Calculated properties

| compound | symmetry | case | method | remark | optical ionization energy (vertical) for hole detrapping from charge +1 [eV] |
|---|---|---|---|---|---|
| monoclinic HfO2 | P21/c | Si on Hf's site, net spin 1 μB at charge +1 and 0 μB at charge 0 | HSE06 | the host also self-traps holes; such energies were too low in their lab check | 2.36 |